Calculated properties

When AsIn3PSb (P3m1, No. 156) is calculated with GGA-PBEsol, the ΔHf is -0.12 eV atom⁻¹.
When F substituting for O (site 3 of 3) in KLaTi2O6 (Amm2) (1 in 18) is calculated with GGA-PBE (remark: doubtful), the cell spin magnetic moment is 0.128 μB and the highest spin moment of any atom is 0.028 μB.
When Pt3Se4Te2 (P3m1, No. 156) is calculated with rev-vdW-DF2, the unit cell dimension a is 3.892 Å and the unit cell dimension c is 15.04 Å.
When the (100) surface of Zr2N (P42/mnm) (8.1 Å film) is calculated with SevenNet-0 (machine-learned potential), the surface formation energy is 1.69 J/m2.
When an In-for-Cd substitution (In(Cd)) in CdSeTeZn (R3m, No. 160) (1 out of 7) is calculated with GGA-PBEsol, the unit cell dimension a is 4.324 Å, the unit cell dimension c is 21.12 Å, the average distance from the impurity site to the 4 nearest atoms is 2.762 Å and the lattice volume change on a per-atom basis is 1.415 %.
We ran r²SCAN on a Ta-for-Nb substitution (Ta(Nb)) in MoNb2Si6 (C222, No. 21) (x_Ta = 12.5%) and found that its DOS near EF (about ±0.4 eV) is 0.292 states/eV per atom.
We ran PBE0@PBE on SiTe2 (I-42d, No. 122) and found that its computed E_gap is 2.02 eV.
We ran GGA-PBEsol on a Sr-for-La substitution (Sr(La)) in NaCl-type AsLa (1 out of 27) (remark: doubtful) and found that its ΔE_sub is 1.40 eV.
When a Nb-for-Ti substitution (Nb(Ti)) (site 1 of 3) in Si4TaTi3 (Pmmm, No. 47) (1 out of 12) is calculated with r²SCAN (remark: doubtful: it includes the strain energy of another functional's geometry), the ΔE_sub is 0.53 eV.
When the (100) facet of ThCr2Si2-type As2LaPd2 (d_slab = 6.5 Å) is calculated with WC (remark: doubtful: it includes the strain energy of another functional's geometry), the surface formation energy is 1.27 J/m2.
We ran MACE-MPA-0 (machine-learned potential) on zinc-blende Si0.5Ge0.5 and found that its cell volume per atom is 21.7 Å³/atom.
When a neutral Ag interstitial in AgAl3 (P-1) (32-atom cell, Ag-rich) is calculated with GGA-PBE, the defect formation energy is 1.98 eV.
We ran GGA-PBEsol on the (010) facet of AlGaLi2O4 (C2/m, No. 12) (d_slab = 7.1 Å) and found that its computed Eg^dir is 2.695 eV.
We ran GGA-PBE on the (110) surface of TiNiGe2 (Pmn21) (9.8 Å film) and found that its surface formation energy is 0.68 J/m2.
We ran revPBE on the (100) facet of CuNaSe (P4/nmm, No. 129) (d_slab = 4.0 Å) (remark: doubtful: it includes the strain energy of another functional's geometry) and found that its surface formation energy is 0.27 J/m2.
When MnNa6Te4 (P6_3mc, No. 186) is calculated with GGA-PBEsol, the highest spin moment of any atom is 3.990 μB.
When a neutral Ti vacancy in TiW (Cmmm) (32-atom cell, W-rich) is calculated with GGA-PBE, the defect formation energy is 2.41 eV.
When Al3N8Nb3 (Pm, No. 6) is calculated with SevenNet-l3i5 (machine-learned potential), the ΘD (elastic) is 448.1 K.
When AlSc3 (P6_3/mmc, No. 194) is calculated with r²SCAN, the DOS near EF (about ±0.2 eV) is 1.453 states/eV per atom.
When a Sb-for-W substitution (Sb(W)) in ordered W0.5Mo0.5Se2 (P-6m2, No. 187) (1 out of 4) is calculated with PBE0 (remark: doubtful: the step to a band edge, which was taken from another method's bands, may not hold here), the computed HOMO-LUMO gap is 0.000 eV.
We ran GGA-PBE on a (311) thin film of Al (around 11 angstroms thick, outermost aluminum swapped out for titanium) and found that its computed E_gap is 0.00 eV.
In the lab, O2Zr (phase not stated) shows an electron affinity of 2.5 eV. When the (110) facet of anatase-type O2Zr (d_slab = 4.2 Å) is calculated with GGA-PBEsol, the conduction band minimum below the vacuum level is 2.56 eV.
We ran GGA-PBEsol on the (110) surface of RhNiAl2 (P4/mmm) (8.4 Å film) and found that its DOS near EF (about ±0.2 eV) is 0.470 states/eV per atom.
We ran r²SCAN on the (101) facet of CuO (P4_2/mmc, No. 131) (d_slab = 12.6 Å) and found that its surface formation energy is 0.82 J/m2.